SnLuGe in Cmcm by r2SCAN → crystal density 9.05 g/cc, atomisation energy per atom 4.38 eV per atom, total DOS at the Fermi energy 0.372 per eV per atom